Calculated properties

HSE06 hybrid DFT run on wurtzite aluminium nitride, Ag interstitial migration, path: the lowest for long-range travel within one plane, charge +1 (remark: not checked against measurements) finished: lowest principal value of the migration dipole tensor, P_saddle − ⟨P_ground⟩ with the ground state averaged over its orientations (positive when it dilates the lattice) = 1.2 eV, middle principal value of the elastic dipole difference between the transition state and the orientational average of the ground state, positive for expansion = 3.6 eV, largest principal value of the saddle-point elastic dipole tensor relative to the orientationally averaged ground-state dipole tensor (positive for lattice expansion) = 4.9 eV
r2SCAN+rVV10 run on Si2H6 adsorbate on a hydroxylated monoclinic ZrO2(-111) surface with a bridging OH coverage of 4.5 per nm², molecular adsorption, coverage 0.75 nm⁻² (remark: a bond of the surface opens; some Bader basins are ill defined) finished: Bader charge on the adsorbate (net, positive for electron loss) = 0.17 e
scalar-relativistic MP2 run on Al–Ti pair (neutral atoms, isolated), pair energy minus the sum of the isolated-atom energies, lowest state found (remark: not checked against measurements) finished: pair interaction energy at an interatomic distance of 0.15 Å = 10032.2 eV, pair interaction energy at an interatomic distance of 0.2 Å = 5736.9 eV, pair interaction energy at an interatomic distance of 0.25 Å = 3616.3 eV, pair interaction energy at an interatomic distance of 0.3 Å = 2471.0 eV, pair interaction energy at an interatomic distance of 0.35 Å = 1730.0 eV, pair interaction energy at an interatomic distance of 0.4 Å = 1209.6 eV
HSE06 on r2SCAN geometries run on Ga2O3 with an amorphous structure, O atom (neighbours Ga at 1.81 Å (which has 4 O), Ga at 1.87 Å (5 O), Ga at 2.01 Å (5 O); 2.74 Å from the defect) at an O vacancy holding one H (charge 0; as H on metal; the missing O was bonded to 2 Ga; nearest metals Ga at 1.2 Å, Ga at 2.2 Å, Ga at 3.2 Å, Ga at 3.5 Å and Ga at 3.5 Å) (remark: not checked against measurements; a learned potential made the glass; this form is never the stable one in HSE06) finished: isotropic hyperfine interaction constant of the ¹⁷O nucleus = -30.2 MHz, principal value of A(¹⁷O) with the smallest magnitude = -24.5 MHz, ¹⁷O HFC tensor principal value of intermediate magnitude = -25.0 MHz, ¹⁷O hyperfine coupling Azz (largest-magnitude principal value) = -41.1 MHz
RPBE//r2SCAN+rVV10 run on otherwise H-terminated Si(110), reaction SiH2Br2(g) → SiH2Br* + Br* (dissociative adsorption) at two bonded surface atoms (bare Si and bare Si), lateral cell size 1.25 nm² (remark: r2SCAN+rVV10 missed its lab check on barriers) finished: transition-state energy above the adsorbed reactants = 0.03 eV, ETS relative to the separated reactants = 0.22 eV, ΔE‡_rev = 1.69 eV, overall reaction barrier, taken as the largest uphill energy difference from any earlier to any later state = 0.22 eV
r2SCAN+rVV10//rev-vdW-DF2 run on nickel monosilicide (NiSi) (#62), (101) facet, outer planes as cut: Si/Ni/Ni/Ni2 at depths of 0.0/0.1/0.2/1.6 Å, axes: 5.2 × 3.4 × 5.6 Å (remark: not checked against measurements) finished: surface energy (at mid-range chemical potentials) = 2.7 J m⁻²
r2SCAN ΔSCF on r2SCAN+rVV10 geometries run on amorphous HfO2 with 6.7 OH per nm², Hf atom (bonded to 4 F, and to 3 O of the surface) of intact adsorbed HfF4, coverage 0.84 per nm² (remark: not checked against measurements; one small patch, and a learned potential made the glass; less sure for a transition metal in a compound) finished: Hf 4f7/2 core-level shift with respect to Hf bound to 4 F atoms in gaseous HfF4 = -3.25 eV, initial-state component of the Hf 4f7/2 binding energy shift with respect to Hf coordinated by 4 F atoms in gaseous HfF4 = -1.03 eV, electronic relaxation part of the hafnium 4f7/2 XPS shift, referenced to Hf attached to 4 F in HfF4 vapour = -2.22 eV
r2SCAN-D4//ωB97X-D3(BJ) run on pre-reaction complex for the gas-phase reaction Mo(CO)5 + HOSiH2OSiH2OH → MoH(OSiH2OSiH2OH)(CO)5, singlet; second reactant: a molecular model of a pair of neighbouring silanols; surface modeled: silica (remark: not checked against measurements) finished: ΔH_298 with respect to the isolated reactants = -94.4 kJ/mol
HSE06 hybrid DFT run on Bi2Nb3S6 (bismuth niobium sulfide) (#193), r2SCAN-relaxed structure finished: mean Fermi velocity vF = 4.93 ×10⁵ m/s
HSE06 ΔSCF on r2SCAN+rVV10 geometries run on α-cristobalite SiO2 (101) with silanol number αOH = 4.9 nm⁻² (single silanols), surface O atom (bonded to H and Si, and to Zr of the adsorbate; level with the adsorbate-free surface's top heavy atom) beside the adsorbed product of the step O-Zr(NMe2)3* + NH3 → O-Zr(NH2)(NMe2)2* + HNMe2 (earlier: Zr(NMe2)4 binds at O-H and loses NMe2 as HNMe2), adsorption density 0.61 nm⁻² (remark: its lab check passed, but had no case like this; the product may have lower forms) finished: oxygen 1s ionisation energy referred to the adsorbate-free surface's vacuum level after calibration against a single measured line = 538.96 eV, O 1s chemical shift referenced to the substrate's own O 1s line = 1.01 eV
scalar-relativistic r2SCAN run on Ru–Ir pair (neutral atoms, isolated), lowest-energy electronic state found finished: energy of the second-lowest electron configuration found relative to the lowest at r = 0.9 Å = 0.07 eV, energy of the second-lowest electron configuration found relative to the lowest at r = 1 Å = 0.13 eV, energy of the second-lowest electron configuration found relative to the lowest at r = 1.1 Å = 0.12 eV, energy of the second-lowest electron configuration found relative to the lowest at r = 1.2 Å = 0.53 eV, energy of the second-lowest electron configuration found relative to the lowest at r = 1.3 Å = 0.85 eV, energy of the second-lowest electron configuration found relative to the lowest at r = 1.6 Å = 0.64 eV
r2SCAN+rVV10 run on regular Si-O bond near the interface of nitrided SiO2 on Si(001), 0.9 Å into the amorphous SiO2 from interface 1, total charge 0, reaction: among the atoms of Si-O + H2, a step that breaks H-H and forms Si-H and O-H (remark: one path at one site in one model; a more direct path may be much lower; a higher saddle may be missing; not checked against measurements) finished: energy of the transition state with respect to the neutral site plus free H2 = 2.82 eV